Simulation summary

With PET-OMat-S (machine-learned potential), we obtain for intermetallic RuCu8 (I4/mmm, #139) (remark: without LO-TO splitting) a highest optical phonon frequency at Γ of 222 cm-1.
Calculations on Na2ScSbTe4 (P2/m, #10) with PET-OMat-S (machine-learned potential) (remark: without LO-TO splitting) yield a highest optical phonon frequency at Γ of 210 cm-1.